LAK on r2SCAN geometries predicts that bulk SiGe (F-43m) in which 3.12% of the germanium sites are occupied by bismuth (impurity density 7.3×10²⁰ cm⁻³) (periodically doped ordered alloy, neutral impurities, r2SCAN cell parameters from before doping, excluding SOC) (remark: not checked against measurements) has a doping-induced shift of the lowest level of the split conduction band edge of -0.090 eV, a spectral weight of the lowest CBM-derived level of 86 %, a doping-induced shift of the second-lowest level of the split conduction band edge of 0.050 eV and a spectral weight of the second-lowest CBM-derived level of 7 %.